## Cu₂AlGaI₈ (space group C2, no. 5)
LDA results
computed band gap E_g: 1.9 eV

## SrMgCu₂Cd₂ (space group P3̄m1, no. 164)
HSE12s results
average volume per atom: 23 A^3/atom

## Hf₂WPd (space group P4/mmm, no. 123), [110] axis strained uniaxially by +4.5%
HSE06 results
computed band gap E_g: 0.0 eV

## Ti2NbC2Si (space group P-6m2)
PET-MAD-S 1.6 (machine-learned potential) results
formation energy per atom: -0.9 eV/atom